Simulation summary

ordered Mg0.5Zn0.5O in No. 166 was studied in revPBE (remark: doubtful: it includes the strain energy of another functional's geometry), where its energy per atom referenced to the orthorhombic Cmmm polymorph (form 1) equals 42.08 meV atom⁻¹.